First-principles data

DFT (r2SCAN) gives Ce2Y2UO10 (R-3m, No. 166) a crystal density of 7.27 g/cm3, an energy relative to the most stable decomposition products of 16 meV atom⁻¹ and a cohesive energy of 7.05 eV per atom.

DFT (r2SCAN) predicts that HfTiNbC3 (Imm2, No. 44) has a G of 204 GPa and a Young's modulus of 490 GPa.

DFT (r2SCAN) gives NaHf2N3 (Fddd) an E_f of -1.62 eV per atom.

hybrid DFT (HSE06) gives CaSnN2 (I4_1/amd, No. 141) an E_f of -0.32 eV per atom.

r2SCAN+U predicts that NaGdMg2Mo6O16 (P3m1) (remark: the magnetic order is undecided) has a max. atomic moment of 6.83 Bohr magnetons, a magnetisation μ0M of 0.27 T and an energy change from FM to the most stable non-FM ordering of 0.0 meV per magnetic atom.

DFT (r2SCAN) gives Ti3Si2 (P6_3/mmc, No. 194) a crystal density of 4.37 g/cm3, an energy relative to the most stable decomposition products of 23 meV atom⁻¹, a cohesive energy of 5.46 eV per atom and a D(EF) of 0.49 per eV per atom.

RPA on RPBE's orbitals, for r2SCAN's lowest face predicts that NiAs-type MoN (P63/mmc) has a γ_RPA of 2.31 J m⁻².

r2SCAN+rVV10 gives PdAlTe2 (R-3m, No. 166) a volume per atom of 25.6 Å³/atom.

r2SCAN+U+rVV10 gives copper(II) oxide (P-1, No. 2) an energy change from FM to the most stable non-FM ordering of -63.4 meV per magnetic atom.

DFT (r2SCAN) gives Sc5Se6S2(01-12) (R-3m, No. 166) a r2SCAN E_ads(H2O, molecular) of -0.96 eV.

RPBE gives Ti2RuPd2(001) (I4/mmm, No. 139) (slab: large) an E_ads(H) from RPBE of -0.05 eV, a RPBE adsorption energy of OH of 0.06 eV and a DFT-RPBE adsorption energy of atomic hydrogen minus that of OH of -0.11 eV.

DFT (r2SCAN) gives Li9Sr8MgGa8Al12Si2N31 (P1, No. 1) a calculated band gap of 2.82 eV.

r2SCAN, against HSE06's band edges gives an interstitial H atom in CuHgBeInTe4 (I-4, No. 82) a donor ionisation energy (EC − ED) of 0.64 eV, an EA − EV of 0.74 eV, a depth ΔE of the deepest defect level from the closer of Ec and Ev of 0.64 eV and a formation energy of H_i⁺ at the VBM of 1.18 eV.

DD-r2SCANH with spin-orbit coupling gives Mg3Nb4O12F2 (C2/c, No. 15) a lowest direct band-to-band transition energy minus band gap in DD-r2SCANH of 0.00 eV.

DFT (r2SCAN) gives In2SiF6 (Fm-3m, No. 225) an E_f of -2.73 eV per atom.

DFT (r2SCAN) predicts that Ni3Cu7Ge2 (P-3m1) has an E_f of -0.02 eV per atom.

DFT (r2SCAN) gives Na3Ga3Te2O12 (R-3c, No. 167) an E_f of -1.65 eV per atom.

DFT (r2SCAN) predicts that LiTaNb2 (Cmme, No. 67) has a B0 of 83 GPa.

DFT (r2SCAN) gives MoOsC (P63mc) a B0 of 368 GPa.

r2SCAN+rVV10 predicts that MgIn4Te4 (P-3m1, No. 164) has a volume per atom of 29.1 Å³/atom.

r2SCAN+rVV10 predicts that GdSc22CrTe12Se24 (Pmm2, No. 25) (remark: the magnetic order is undecided) has a max. atomic moment of 6.99 Bohr magnetons, a magnetisation μ0M of 0.03 T and an energy change from FM to the most stable non-FM ordering of -6 meV per magnetic atom.

the study of adsorption in the RPA (on RPBE's orbitals and structures) gives the (001) surface of Tb3Ir2Ge3 (Cmcm) an energy of on-top CO relative to the most favourable alternative site in the random-phase approximation of 0.22 eV.

In experiments on Ca2SiO4 (P21/c), the formation enthalpy is -2255 kJ/mol (β (larnite), 298.15 K). DFT (r2SCAN) predicts that β-Ca2SiO4 (P21/c) has an E_f of -3.31 eV per atom.

DFT (PBEsol) gives Zr7Nb2N10 (P6_3/mmc, No. 194) a net magnetic moment μ of 0.00 μB per atom.

r2SCAN+rVV10 gives TlBi15O8F32(100) (P1, No. 1) a surface energy of 0.55 J m⁻².

DFT (r2SCAN) gives the (010) surface of Hf2B3 (Cmcm) a surface energy of 2.24 J m⁻².

hybrid DFT (HSE06) predicts that NaLiHgZnGa2S6 (C2) has a calculated band gap of 2.67 eV.

the study of a defect (r2SCAN+rVV10, against HSE06's band edges, with one trapped carrier's self-interaction removed) predicts that N on O's site in Ge2B2O5 (C2/c) has a defect formation enthalpy at mid-gap EF under the growth conditions most favourable to the defect of 1.30 eV.

DFT (r2SCAN) predicts that NiAl6TiO12 (R3c, No. 161) (remark: the magnetic order is undecided) has a max. atomic moment of 1.62 Bohr magnetons, a magnetisation μ0M of 0.00 T and an energy change from FM to the most stable non-FM ordering of 0.0 meV per magnetic atom.

DFT (r2SCAN) gives KAgSe (P6_3/mmc, No. 194) a B0 of 32 GPa.

r2SCAN+rVV10 predicts that TlGeAsO6 (P321, No. 150) has an E_f of -1.39 eV per atom.

DFT (r2SCAN) gives Ta19Nb4Pb2 (I4/m, No. 87) a G of 53 GPa and a Young's modulus of 146 GPa.